Computed values

Within r2SCAN, nitrogen interstitial at the Lomer edge dislocation in Si (space group Fd$\bar{3}$m, cubic) (Burgers vector 1/2⟨110⟩, line along ⟨110⟩, glide plane (001), core structure: 5/7 ring, one defect per 15.4 Å of line) (remark: this method missed its lab check; the crystal between the cell's cores is strongly sheared) is found to have a binding energy to the dislocation (positive if they attract, Fermi level at mid-gap, charge -1 at the core and 0 in the bulk) of 1.88 eV, a binding energy to the dislocation (positive if they attract, charge +1) of 1.77 eV and a binding energy to the dislocation (positive if they attract, charge -1) of 2.06 eV.